Simulation summary

Compound  Symmetry  Case  Theory  Remark  Result
Ag2HgSiTeSe3  #8  electron transport  HSE06 + spin-orbit coupling  -  Seebeck coefficient at 600 K (doping 1e+18 per cm³) -333 μV/K; Seebeck coefficient at 600 K (doping 1e+19 per cm³) -155 μV/K; Seebeck coefficient at 600 K (doping 1e+20 per cm³) -76 μV/K
Ag2SnSiTe4  #42  positive charge carriers (holes)  HSE06 + spin-orbit coupling  -  Seebeck coefficient at 600 K (doping 1e+18 per cm³) 601 μV/K; Seebeck coefficient at 600 K (doping 1e+19 per cm³) 406 μV/K; Seebeck coefficient at 600 K (doping 1e+20 per cm³) 220 μV/K; Seebeck coefficient at 600 K (doping 1e+21 per cm³) 84 μV/K
Y3MgAlS7  #173  positive charge carriers (holes)  HSE06 + spin-orbit coupling  -  Seebeck coefficient at 600 K (doping 1e+18 per cm³) 620 μV/K; Seebeck coefficient at 600 K (doping 1e+19 per cm³) 423 μV/K; Seebeck coefficient at 600 K (doping 1e+20 per cm³) 236 μV/K; Seebeck coefficient at 600 K (doping 1e+21 per cm³) 79 μV/K
Sr2ZnSbN  #11  electron transport  HSE06 + spin-orbit coupling  -  Seebeck coefficient at 600 K (doping 1e+18 per cm³) -665 μV/K; Seebeck coefficient at 600 K (doping 1e+19 per cm³) -467 μV/K; Seebeck coefficient at 600 K (doping 1e+20 per cm³) -272 μV/K; Seebeck coefficient at 600 K (doping 1e+21 per cm³) -97 μV/K
pyrite-type SiN2  -  electron transport  r2SCAN + spin-orbit coupling  -  Seebeck coefficient at 600 K (doping 1e+18 per cm³) -730 μV/K; Seebeck coefficient at 600 K (doping 1e+19 per cm³) -532 μV/K; Seebeck coefficient at 600 K (doping 1e+20 per cm³) -336 μV/K; Seebeck coefficient at 600 K (doping 1e+21 per cm³) -157 μV/K
scheelite SrWO4  #88  electron transport  HSE06 + spin-orbit coupling  -  Seebeck coefficient at 600 K (doping 1e+18 per cm³) -770 μV/K; Seebeck coefficient at 600 K (doping 1e+19 per cm³) -572 μV/K; Seebeck coefficient at 600 K (doping 1e+20 per cm³) -376 μV/K; Seebeck coefficient at 600 K (doping 1e+21 per cm³) -191 μV/K
Ca3Rh(CN)3  #176  positive charge carriers (holes)  HSE06 + spin-orbit coupling  -  Seebeck coefficient at 600 K (doping 1e+18 per cm³) 792 μV/K; Seebeck coefficient at 600 K (doping 1e+19 per cm³) 594 μV/K; Seebeck coefficient at 600 K (doping 1e+20 per cm³) 395 μV/K; Seebeck coefficient at 600 K (doping 1e+21 per cm³) 193 μV/K
C2H2N8O3Pb  #15  electron transport  HSE06 + spin-orbit coupling  -  Seebeck coefficient at 600 K (doping 1e+18 per cm³) -714 μV/K; Seebeck coefficient at 600 K (doping 1e+19 per cm³) -516 μV/K; Seebeck coefficient at 600 K (doping 1e+20 per cm³) -318 μV/K; Seebeck coefficient at 600 K (doping 1e+21 per cm³) -125 μV/K
3R β-CuSCN  #160  positive charge carriers (holes)  HSE06 + spin-orbit coupling  -  Seebeck coefficient at 600 K (doping 1e+18 per cm³) 633 μV/K; Seebeck coefficient at 600 K (doping 1e+19 per cm³) 435 μV/K; Seebeck coefficient at 600 K (doping 1e+20 per cm³) 242 μV/K; Seebeck coefficient at 600 K (doping 1e+21 per cm³) 85 μV/K
CdZnTe2  #8  positive charge carriers (holes)  HSE06 + spin-orbit coupling  -  Seebeck coefficient at 600 K (doping 1e+18 per cm³) 545 μV/K; Seebeck coefficient at 600 K (doping 1e+19 per cm³) 351 μV/K; Seebeck coefficient at 600 K (doping 1e+20 per cm³) 181 μV/K; Seebeck coefficient at 600 K (doping 1e+21 per cm³) 56 μV/K
skutterudite IrAs3  -  electron transport  r2SCAN + spin-orbit coupling  The undoped crystal's own electrons and holes change the coefficient by 10 μV/K or more up to 10¹⁹ per cm³ at 600 K and up to 10¹⁹ at 900 K, and the second set's often at heavier doping and lower temperature too. Those values, of which some even have their sign reversed, hang on the gap, and on giving electrons and holes the same relaxation time. r2SCAN usually makes a gap too narrow. HSE06 gives these bands a gap of 0.78 eV  Seebeck coefficient at 600 K (doping 1e+18 per cm³) -69 μV/K; Seebeck coefficient at 600 K (doping 1e+19 per cm³) -509 μV/K; Seebeck coefficient at 600 K (doping 1e+20 per cm³) -332 μV/K; Seebeck coefficient at 600 K (doping 1e+21 per cm³) -148 μV/K
Zr2TiNi2Pd2As4  #6  electron transport  r2SCAN + spin-orbit coupling  The undoped crystal's own electrons and holes change the coefficient by 10 μV/K or more up to 10²¹ per cm³ at 300 K, up to 10²¹ at 600 K and up to 10²¹ at 900 K, and the second set's often at heavier doping and lower temperature too. Those values hang on the overlap, and on giving electrons and holes the same relaxation time. r2SCAN can close a real gap. HSE06 gives these bands no gap  Seebeck coefficient at 600 K (doping 1e+18 per cm³) -4 μV/K; Seebeck coefficient at 600 K (doping 1e+19 per cm³) -5 μV/K; Seebeck coefficient at 600 K (doping 1e+20 per cm³) -13 μV/K; Seebeck coefficient at 600 K (doping 1e+21 per cm³) -62 μV/K
La3InO6  #36  positive charge carriers (holes)  r2SCAN + spin-orbit coupling  -  Seebeck coefficient at 600 K (doping 1e+18 per cm³) 783 μV/K; Seebeck coefficient at 600 K (doping 1e+19 per cm³) 585 μV/K; Seebeck coefficient at 600 K (doping 1e+20 per cm³) 387 μV/K; Seebeck coefficient at 600 K (doping 1e+21 per cm³) 194 μV/K
Nb(S2)(P2S6)  #64  positive charge carriers (holes)  HSE06 + spin-orbit coupling  The holes are so heavy that they may hop rather than move in bands, which the calculation assumes  Seebeck coefficient at 600 K (doping 1e+18 per cm³) 712 μV/K; Seebeck coefficient at 600 K (doping 1e+19 per cm³) 513 μV/K; Seebeck coefficient at 600 K (doping 1e+20 per cm³) 313 μV/K; Seebeck coefficient at 600 K (doping 1e+21 per cm³) 91 μV/K
Lu4Hf3O12  #2  electron transport  r2SCAN + spin-orbit coupling  -  Seebeck coefficient at 600 K (doping 1e+18 per cm³) -693 μV/K; Seebeck coefficient at 600 K (doping 1e+19 per cm³) -495 μV/K; Seebeck coefficient at 600 K (doping 1e+20 per cm³) -298 μV/K; Seebeck coefficient at 600 K (doping 1e+21 per cm³) -114 μV/K
CuSe2Cl  #14  positive charge carriers (holes)  r2SCAN + spin-orbit coupling  The undoped crystal's own electrons and holes change the coefficient by 10 μV/K or more up to 10¹⁸ per cm³ at 600 K and up to 10¹⁹ at 900 K, and the second set's often at heavier doping and lower temperature too. Those values, of which some even have their sign reversed, hang on the gap, and on giving electrons and holes the same relaxation time. r2SCAN usually makes a gap too narrow. HSE06 gives these bands a gap of 1.52 eV  Seebeck coefficient at 600 K (doping 1e+18 per cm³) 537 μV/K; Seebeck coefficient at 600 K (doping 1e+19 per cm³) 528 μV/K; Seebeck coefficient at 600 K (doping 1e+20 per cm³) 334 μV/K; Seebeck coefficient at 600 K (doping 1e+21 per cm³) 152 μV/K
CaIr2Ge2  #139  electron transport  r2SCAN + spin-orbit coupling  The undoped crystal's own electrons and holes change the coefficient by 10 μV/K or more up to 10²¹ per cm³ at 300 K, up to 10²¹ at 600 K and up to 10²¹ at 900 K, and the second set's often at heavier doping and lower temperature too. Those values hang on the overlap, and on giving electrons and holes the same relaxation time  Seebeck coefficient at 600 K (doping 1e+18 per cm³) -1 μV/K; Seebeck coefficient at 600 K (doping 1e+19 per cm³) -1 μV/K; Seebeck coefficient at 600 K (doping 1e+20 per cm³) -1 μV/K; Seebeck coefficient at 600 K (doping 1e+21 per cm³) -1 μV/K
zircon-type ScPO4  I41/amd  holes  r2SCAN + spin-orbit coupling  -  Seebeck coefficient at 600 K (doping 1e+18 per cm³) 752 μV/K; Seebeck coefficient at 600 K (doping 1e+19 per cm³) 554 μV/K; Seebeck coefficient at 600 K (doping 1e+20 per cm³) 358 μV/K; Seebeck coefficient at 600 K (doping 1e+21 per cm³) 184 μV/K
Al2TeO6  #136  electron transport  HSE06 + spin-orbit coupling  -  Seebeck coefficient at 600 K (doping 1e+18 per cm³) -481 μV/K; Seebeck coefficient at 600 K (doping 1e+19 per cm³) -286 μV/K; Seebeck coefficient at 600 K (doping 1e+20 per cm³) -116 μV/K
Rh2MoO6  P42/mnm  holes  r2SCAN + spin-orbit coupling  The undoped crystal's own electrons and holes change the coefficient by 10 μV/K or more up to 10²¹ per cm³ at 300 K, up to 10²¹ at 600 K and up to 10²¹ at 900 K, and the second set's often at heavier doping and lower temperature too. Those values, of which some even have their sign reversed, hang on the overlap, and on giving electrons and holes the same relaxation time. r2SCAN can close a real gap. HSE06 gives these bands a gap of 0.63 eV  Seebeck coefficient at 600 K (doping 1e+18 per cm³) -6 μV/K; Seebeck coefficient at 600 K (doping 1e+19 per cm³) -6 μV/K; Seebeck coefficient at 600 K (doping 1e+20 per cm³) -3 μV/K; Seebeck coefficient at 600 K (doping 1e+21 per cm³) 18 μV/K
wolframite InTaO4  -  electron transport  HSE06 + spin-orbit coupling  -  Seebeck coefficient at 600 K (doping 1e+18 per cm³) -671 μV/K; Seebeck coefficient at 600 K (doping 1e+19 per cm³) -473 μV/K; Seebeck coefficient at 600 K (doping 1e+20 per cm³) -280 μV/K; Seebeck coefficient at 600 K (doping 1e+21 per cm³) -128 μV/K
Ga2Te3  #44  positive charge carriers (holes)  r2SCAN + spin-orbit coupling  The undoped crystal's own electrons and holes change the coefficient by 10 μV/K or more up to 10¹⁸ per cm³ at 600 K and up to 10¹⁹ at 900 K, and the second set's often at heavier doping and lower temperature too. Those values, of which some even have their sign reversed, hang on the gap, and on giving electrons and holes the same relaxation time. r2SCAN usually makes a gap too narrow. HSE06 gives these bands a gap of 0.92 eV  Seebeck coefficient at 600 K (doping 1e+18 per cm³) 298 μV/K; Seebeck coefficient at 600 K (doping 1e+19 per cm³) 403 μV/K; Seebeck coefficient at 600 K (doping 1e+20 per cm³) 212 μV/K; Seebeck coefficient at 600 K (doping 1e+21 per cm³) 49 μV/K
CaAgP  #189  electron transport  r2SCAN + spin-orbit coupling  The undoped crystal's own electrons and holes change the coefficient by 10 μV/K or more up to 10¹⁸ per cm³ at 300 K, up to 10¹⁹ at 600 K and up to 10¹⁹ at 900 K, and the second set's often at heavier doping and lower temperature too. Those values, of which some even have their sign reversed, hang on the gap, and on giving electrons and holes the same relaxation time. r2SCAN usually makes a gap too narrow. HSE06 gives these bands a gap of 0.18 eV  Seebeck coefficient at 600 K (doping 1e+18 per cm³) 3 μV/K; Seebeck coefficient at 600 K (doping 1e+19 per cm³) -68 μV/K; Seebeck coefficient at 600 K (doping 1e+20 per cm³) -51 μV/K
Ba2YGaTe5  #36  electron transport  r2SCAN + spin-orbit coupling  The undoped crystal's own electrons and holes change the coefficient by 10 μV/K or more up to 10¹⁸ per cm³ at 600 K and up to 10¹⁹ at 900 K, and the second set's often at heavier doping and lower temperature too. Those values hang on the gap, and on giving electrons and holes the same relaxation time. r2SCAN usually makes a gap too narrow. HSE06 gives these bands a gap of 0.82 eV  Seebeck coefficient at 600 K (doping 1e+18 per cm³) -442 μV/K; Seebeck coefficient at 600 K (doping 1e+19 per cm³) -276 μV/K; Seebeck coefficient at 600 K (doping 1e+20 per cm³) -117 μV/K
In2Si2O7  Fd-3m  electrons  HSE06 + spin-orbit coupling  -  Seebeck coefficient at 600 K (doping 1e+18 per cm³) -435 μV/K; Seebeck coefficient at 600 K (doping 1e+19 per cm³) -242 μV/K; Seebeck coefficient at 600 K (doping 1e+20 per cm³) -86 μV/K
TbSF  #129  positive charge carriers (holes)  r2SCAN + spin-orbit coupling  -  Seebeck coefficient at 600 K (doping 1e+18 per cm³) 618 μV/K; Seebeck coefficient at 600 K (doping 1e+19 per cm³) 421 μV/K; Seebeck coefficient at 600 K (doping 1e+20 per cm³) 236 μV/K; Seebeck coefficient at 600 K (doping 1e+21 per cm³) 109 μV/K
Ni2In-type CaF2  P63/mmc  electrons  r2SCAN + spin-orbit coupling  -  Seebeck coefficient at 600 K (doping 1e+18 per cm³) -535 μV/K; Seebeck coefficient at 600 K (doping 1e+19 per cm³) -338 μV/K; Seebeck coefficient at 600 K (doping 1e+20 per cm³) -156 μV/K; Seebeck coefficient at 600 K (doping 1e+21 per cm³) -45 μV/K
Hg2Cd3SeS4  #119  positive charge carriers (holes)  r2SCAN + spin-orbit coupling  The undoped crystal's own electrons and holes change the coefficient by 10 μV/K or more up to 10¹⁸ per cm³ at 600 K and up to 10¹⁹ at 900 K, and the second set's often at heavier doping and lower temperature too. Those values, of which some even have their sign reversed, hang on the gap, and on giving electrons and holes the same relaxation time. r2SCAN usually makes a gap too narrow. HSE06 gives these bands a gap of 0.99 eV  Seebeck coefficient at 600 K (doping 1e+18 per cm³) 438 μV/K; Seebeck coefficient at 600 K (doping 1e+19 per cm³) 462 μV/K; Seebeck coefficient at 600 K (doping 1e+20 per cm³) 269 μV/K; Seebeck coefficient at 600 K (doping 1e+21 per cm³) 89 μV/K
Ba2Mg(BO3)2  R-3m  holes  r2SCAN + spin-orbit coupling  -  Seebeck coefficient at 600 K (doping 1e+18 per cm³) 670 μV/K; Seebeck coefficient at 600 K (doping 1e+19 per cm³) 472 μV/K; Seebeck coefficient at 600 K (doping 1e+20 per cm³) 278 μV/K; Seebeck coefficient at 600 K (doping 1e+21 per cm³) 114 μV/K
β-BeO  -  electron transport  HSE06 + spin-orbit coupling  -  Seebeck coefficient at 600 K (doping 1e+18 per cm³) -513 μV/K; Seebeck coefficient at 600 K (doping 1e+19 per cm³) -317 μV/K; Seebeck coefficient at 600 K (doping 1e+20 per cm³) -139 μV/K
Y3CuO6  #2  electron transport  r2SCAN + spin-orbit coupling  The undoped crystal's own electrons and holes change the coefficient by 10 μV/K or more up to 10¹⁹ per cm³ at 900 K, and the second set's often at heavier doping and lower temperature too. Those values hang on the gap, and on giving electrons and holes the same relaxation time. r2SCAN usually makes a gap too narrow. HSE06 gives these bands a gap of 2.26 eV  Seebeck coefficient at 600 K (doping 1e+18 per cm³) -714 μV/K; Seebeck coefficient at 600 K (doping 1e+19 per cm³) -516 μV/K; Seebeck coefficient at 600 K (doping 1e+20 per cm³) -320 μV/K; Seebeck coefficient at 600 K (doping 1e+21 per cm³) -134 μV/K
K2ZnGe2O6  #20  electron transport  r2SCAN + spin-orbit coupling  -  Seebeck coefficient at 600 K (doping 1e+18 per cm³) -472 μV/K; Seebeck coefficient at 600 K (doping 1e+19 per cm³) -278 μV/K; Seebeck coefficient at 600 K (doping 1e+20 per cm³) -110 μV/K